Computed values

Sn2CuCoAgNi3 [Pm, #6] | PBEsol | net spin moment: 0.1 μB/atom